{"compound": "m-hafnium oxide", "system": "N_O-S_O pair, charge -1, on the O site with 3 Hf at 2.04 to 2.14 Å and the O site with 4 Hf at 2.14 to 2.25 Å, atom: N with 4 Hf at 2.11 to 2.19 Å and 4 O at 2.55 to 2.71 Å, part of the defect", "method": "PBEsol ΔSCF on r2SCAN geometries", "remark": "such values missed their lab check", "N 1s core-level shift with respect to N_O in the -1 charge state [eV]": 0.09}
{"compound": "Mo(110) slab with a p(2×1) array of O adatoms in threefold-coordinated hollows (½ monolayer)", "system": "N atom (bonded to 2 C and Hf, and to Mo of the surface; one of 2 alike) of intact adsorbed HfCp(NMe2)3, adsorbed at an areal density of 0.89/nm²", "method": "RPBE ΔSCF on r2SCAN+rVV10 geometries", "remark": "not checked against measurements; at best metastable, as a reacted form is lower", "chemical shift ΔE_b of the N 1s core level, vacuum-referenced by adding the adsorbate-free surface's work function, relative to N bound to 2 C and Hf in an isolated HfCp(NMe2)3 molecule [eV]": 0.13}
{"compound": "clean NiSi(010) (Pnma setting, b the shortest axis)", "system": "N atom (in C6H18N3Si; bonded to 2 C and Si; N-C 1.47 to 1.48 Å, N-Si 1.79 Å) of reacted SiH(NMe2)3 (split into C6H18N3Si (on Si) and H (on Ni)), adsorbed at an areal density of 0.89/nm²", "method": "r2SCAN ΔSCF on r2SCAN+rVV10 geometries", "remark": "not checked against measurements; the thin slab distorts; the surface is metastable, as it has a lower form; other products may be lower", "work-function-corrected N 1s BE shift (adsorbate-free surface Φ added) relative to N coordinated to 2 C and one Si in tris(dimethylamino)silane (TDMAS) vapor [eV]": 0.36, "initial-state part of the N 1s shift (relative to N bonded to 2 C and Si in gaseous SiH(NMe2)3, after adding the adsorbate-free surface's work function) [eV]": 2.66, "final-state (screening) part of the N 1s shift (relative to N bonded to 2 C and Si in gaseous SiH(NMe2)3, after adding the adsorbate-free surface's work function) [eV]": -2.30}
{"compound": "bare AlN (10-10) substrate", "system": "N atom (in C4H12NSi; bonded to 2 C and Si, and to Al of the surface) of reacted SiMe2(NMe2)2 (split into C4H12NSi (on Al and N) and C2H6N (on Al)), adsorbed at an areal density of 1.08/nm²", "method": "PBEsol ΔSCF on r2SCAN+rVV10 geometries", "remark": "not checked against measurements; other products may be lower", "N 1s binding energy shift relative to N bonded to 2 C and one Si in gas-phase SiMe2(NMe2)2 [eV]": 0.88}
{"compound": "Si3N4 film on the Si(111) substrate", "system": "N atom (bonded to 2 Si at 1.65 to 1.67 Å with an angle of 120°; 0.0 Å from the defect's centre; 0.8 Å into the amorphous Si3N4 from the interface) at an N dangling bond (backed by two Si) (charge -1; 0.8 Å into the amorphous Si3N4 from the interface) in a stack", "method": "r2SCAN ΔSCF on HSE06 geometries", "remark": "atoms' shifts narrowly missed their lab check; one small model of the interface", "change in the same atom's N 1s binding energy on introducing the defect [eV]": -2.79}
{"compound": "Si3N4/Al0.25Ga0.75N system (polar Al0.25Ga0.75N orientations)", "system": "N atom (bonded to 1 Al at 1.81 Å and 2 Ga at 1.85 Å; 3.7 Å from the defect's centre; 1.0 Å into the Al0.25Ga0.75N from the interface at the N face (000-1) of Al0.25Ga0.75N) at an N vacancy (charge -1; 2.3 Å into the amorphous Si3N4 from the interface at the N face (000-1) of Al0.25Ga0.75N) in a stack", "method": "r2SCAN ΔSCF on HSE06 geometries", "remark": "atoms' shifts narrowly missed their lab check; one small model of the interface; includes a wider rearrangement of the stack; a bond of the stack has broken", "N 1s core-level shift (CLS) from the mean binding energy inside the Al0.25Ga0.75N in the absence of the defect [eV]": -1.79}
{"compound": "α-cristobalite SiO2(101) with 4.9 single silanols per nm²", "system": "N atom (in C12H33N4Ti; bonded to 2 C and Ti; N-C 1.45 to 1.46 Å, N-Ti 1.90 Å; one of 2 alike) of reacted Ti(NEtMe)4 (turned into C12H33N4Ti (with H from the slab, on O)), coverage 0.61 per nm²", "method": "PBEsol ΔSCF on r2SCAN+rVV10 geometries", "remark": "not checked against measurements; other products may be lower", "core-level N 1s binding-energy shift (relative to N bonded to 2 C and Ti in gaseous Ti(NEtMe)4) [eV]": 0.29}
{"compound": "bare W(110)", "system": "N atom (bonded to 2 C and Hf, and to W of the surface; one of 3 alike) of intact adsorbed HfCp(NMe2)3, coverage 0.88 per nm²", "method": "r2SCAN ΔSCF on r2SCAN+rVV10 geometries", "remark": "not checked against measurements", "chemical shift ΔE_b of the N 1s core level, vacuum-referenced by adding the adsorbate-free surface's work function, relative to N bound to 2 C and Hf in an isolated HfCp(NMe2)3 molecule [eV]": 1.10, "initial-state part of the N 1s shift (relative to N bonded to 2 C and Hf in gaseous HfCp(NMe2)3, after adding the adsorbate-free surface's work function) [eV]": 3.28, "final-state (screening) part of the N 1s shift (relative to N bonded to 2 C and Hf in gaseous HfCp(NMe2)3, after adding the adsorbate-free surface's work function) [eV]": -2.18}
{"compound": "bare Ru(0001)", "system": "N atom (in H3NSi3; bonded to 3 Si, and to Ru of the surface) of reacted trisilylamine (split into H6NSi3 (on Ru) and 3 × H (on Ru)), coverage 0.99 per nm²", "method": "PBEsol ΔSCF on r2SCAN+rVV10 geometries", "remark": "not checked against measurements; other products may be lower", "N 1s chemical shift from nitrogen bonded to 3 Si in the free SiH3(NSi2H6) molecule, vacuum-referenced by adding the adsorbate-free surface's work function [eV]": -1.38}
{"compound": "uncovered (111) face of CoSi2 with a terminal silicon–cobalt–silicon trilayer", "system": "N atom (bonded to 3 Si of the surface) of adsorbed atomic N, adsorbed at an areal density of 0.91/nm²", "method": "r2SCAN ΔSCF on r2SCAN+rVV10 geometries", "remark": "not checked against measurements; a bond of the surface opens", "N 1s chemical shift from nitrogen bonded to 3 H in the free NH3 molecule, vacuum-referenced by adding the adsorbate-free surface's work function [eV]": -3.71, "N 1s binding-energy shift excluding final-state relaxation, with the pre-adsorption surface work function added (reference: N bonded to 3 H in gas-phase NH3) [eV]": 1.79, "relaxation contribution to the N 1s chemical shift relative to N bonded to 3 H in the free NH3 molecule, after addition of the adsorbate-free substrate's work function [eV]": -5.50}
{"compound": "β-Si3N4", "space_group": "P63/m", "system": "Pb on Si's site, charge 0, atom: N with 2 Si at 1.69 Å and 1 Pb at 2.04 Å, 2.0 Å from the defect", "method": "HSE06 ΔSCF on r2SCAN geometries", "remark": "such values missed their lab check", "N 1s BE shift referenced to the same crystallographic site in the pristine host [eV]": -0.43, "ΔE_B(N 1s) relative to the perfect-crystal N site average [eV]": -0.33}
{"compound": "α-alumina", "system": "point defect N_i, charge +3, atom: N with 3 O at 1.42 to 1.46 Å and 2 Al at 2.19 to 2.29 Å, part of the defect", "method": "HSE06 ΔSCF on r2SCAN geometries", "remark": "such values missed their lab check; metastable, as the same atoms form a lower defect", "N 1s core-level shift with respect to N_O in the -1 charge state [eV]": 11.94}
{"compound": "bare InP(110)", "system": "N atom (in C2H6N; bonded to 2 C, and to In of the surface) of the adsorbed product of the step Hf(NMe2)4 → Hf(NMe2)3* + NMe2*, coverage 0.68 per nm²", "method": "PBEsol ΔSCF on r2SCAN+rVV10 geometries", "remark": "not checked against measurements; the product may have lower forms", "shift of the nitrogen 1s binding energy from that of nitrogen bonded to 2 C and one Hf in tetrakis(dimethylamino)hafnium vapour [eV]": -1.08}
{"compound": "bare Si(100) p(2×2) surface with tilted dimers", "system": "N atom (bonded to 2 H and N, and to Si of the surface) of intact adsorbed N2H4, adsorbed at an areal density of 0.85/nm²", "method": "HSE06 ΔSCF on r2SCAN+rVV10 geometries", "remark": "not checked against measurements; at best metastable, as a reacted form is lower", "N 1s core-electron binding energy shift (ΔCEBE) relative to N bound to 2 H and N in an isolated N2H4 molecule [eV]": 1.14}
{"compound": "Si3N4/GaN system (polar GaN orientations)", "system": "N atom (bonded to 3 Si at 1.64 to 1.80 Å; 2.9 Å from the defect's centre; 4.3 Å into the amorphous Si3N4 from the interface at the Ga face (0001) of GaN) at an N vacancy (charge +1; 5.1 Å into the amorphous Si3N4 from the interface at the Ga face (0001) of GaN) in a stack", "method": "PBEsol ΔSCF on HSE06 geometries", "remark": "atoms' shifts narrowly missed their lab check; one small model of the interface; includes a wider rearrangement of the stack; atoms move off their sites; not converged with the cell's size", "change in the same atom's N 1s binding energy on introducing the defect [eV]": 0.65, "initial-state N 1s binding energy shift relative to the same atom in the defect-free structure [eV]": 0.84}
{"compound": "hydroxylated anatase TiO2(001) at a terminal OH coverage of 4.7 nm⁻²", "system": "N atom (in C4H12N, which has no bond to the surface; bonded to 3 H and C; donating 2 H bonds to O) of reacted BuNH2 (turned into C4H12N (with H from the slab, with no bond to the surface)), adsorbed at an areal density of 0.78/nm²", "method": "HSE06 ΔSCF on r2SCAN+rVV10 geometries", "remark": "not checked against measurements; the real surface's full reconstruction is left out; other products may be lower", "core-level N 1s binding-energy shift (relative to N bonded to 2 H and C in gaseous BuNH2) [eV]": 2.56}
{"compound": "bare Rh(111)", "system": "N atom (in N2; bonded to N, and to Rh of the surface) of reacted N2O (split into N2 (on Rh) and O (on Rh)), coverage 1.01 per nm²", "method": "RPBE ΔSCF on r2SCAN+rVV10 geometries", "remark": "not checked against measurements; other products may be lower", "N 1s XPS chemical shift referenced to N bonded to N in gas-phase N2O, with the work function of the surface without adsorbate added [eV]": -3.01}
{"compound": "amorphous InGaZnO4 with 6.9 OH per nm²", "system": "N atom (bonded to 2 C and Hf; accepting an H bond from O; one of 2 alike) of intact adsorbed Hf(NMe2)4, coverage 0.86 per nm²", "method": "r2SCAN ΔSCF on r2SCAN+rVV10 geometries", "remark": "not checked against measurements; one small patch, and a learned potential made the glass; the surface is metastable, as it has a lower form", "shift of the nitrogen 1s binding energy from that of nitrogen bonded to 2 C and one Hf in tetrakis(dimethylamino)hafnium vapour [eV]": -0.46, "N 1s BE shift due to initial-state effects, relative to N with bonds to 2 C and Hf in Hf(NMe2)4 vapor [eV]": 0.59, "core-hole screening contribution to the N 1s core-level shift with respect to N bound to 2 C and Hf in gas-phase TDMAH [eV]": -1.05}
{"compound": "orthorhombic Hf0.5Zr0.5O2 thin film between (111)-oriented TiN electrodes, with 5.6 additional oxygen atoms per square nanometer", "system": "N atom (bonded to 5 Ti at 2.00 to 2.15 Å; 2.1 Å from the defect's centre; 1.1 Å into the electrode from the electrode's outer plane that the polarization points towards) (the higher in binding energy of 2 such) at a Ti vacancy (in the electrode's outer plane that the polarization points towards) in a stack", "method": "PBEsol ΔSCF on r2SCAN geometries", "remark": "atoms' shifts narrowly missed their lab check; one small model of the interface; the oxide has a head-to-head domain wall", "change in the same atom's N 1s binding energy on introducing the defect [eV]": -0.65, "initial-state N 1s binding energy shift relative to the same atom in the defect-free structure [eV]": -0.56, "ΔE_B^final(N 1s), screening term only, vs. the same atom without the defect [eV]": -0.09}
{"compound": "gallium nitride (GaN)", "system": "point defect Ge_N, charge -1, atom: N with 4 Ga at 1.91 to 1.97 Å, 3.3 Å from the defect", "method": "r2SCAN ΔSCF", "remark": "such values missed their lab check", "N 1s BE shift vs. pristine crystal [eV]": -0.58, "initial-state component of the nitrogen 1s XPS chemical shift, referenced to the defect-free host [eV]": -0.53, "screening contribution to the N 1s binding-energy shift with respect to the pristine crystal [eV]": -0.05}
{"compound": "clean Cu(111) surface", "system": "N atom (bonded to H, N and C) of intact adsorbed benzotriazole, adsorbed at an areal density of 1.14/nm²", "method": "PBEsol ΔSCF on r2SCAN+rVV10 geometries", "remark": "not checked against measurements", "core-level N 1s binding-energy shift (relative to N bonded to H, C and N in gaseous benzotriazole, after adding the adsorbate-free surface's work function) [eV]": -1.00}
{"compound": "h-BN", "space_group": "P63/mmc", "system": "N on B's site, at the measured lattice, charge 0, atom: N with 3 N at 1.48 Å, part of the defect", "method": "HSE06 ΔSCF on r2SCAN geometries", "remark": "such values missed their lab check", "N 1s BE shift vs. pristine crystal [eV]": 3.68}
{"compound": "sinoite (disilicon dinitride oxide)", "system": "C_N-Va_O pair, charge +1, atom: N with 3 Si at 1.65 to 1.77 Å, 2.7 Å from the defect", "method": "HSE06 ΔSCF on r2SCAN geometries", "remark": "such values missed their lab check", "N 1s BE shift vs. pristine crystal [eV]": 1.58}
{"compound": "clean Ir(111) surface", "system": "N atom (bonded to N and O) of intact adsorbed N2O, adsorbed at an areal density of 0.98/nm²", "method": "PBEsol ΔSCF on r2SCAN+rVV10 geometries", "remark": "not checked against measurements; at best metastable, as a reacted form is lower", "core-level N 1s binding-energy shift (relative to N bonded to N and O in gaseous N2O, after adding the adsorbate-free surface's work function) [eV]": -7.35}